First-principles data

When an O atom (bonded to 1 In and 3 Ga; 2.75 Å from the defect) at an O vacancy holding one H (charge -1; as H on metal; the missing O was bonded to 1 In, 1 Ga and 1 Zn; nearest metals In at 1.9 Å, Ga at 2.1 Å, Zn at 2.1 Å, Ga at 2.8 Å and Ga at 3.2 Å) in InGaZnO4 (amorphous) is calculated with DFT-r2SCAN (remark: not checked against measurements; a learned potential made the glass; it may ionize in a larger cell; metals trap two of the electrons, and in HSE06 such forms are almost never as stable as charge +1; without the cell's charged background, about 0.2 eV higher per unit of positive charge; with the core hole its sign may differ), the initial-state chemical shift of the O 1s binding energy from its mean in the defect-free film is 0.28 eV and the initial-state O 1s core-level binding energy shift relative to the same atom in the defect-free structure is 0.08 eV.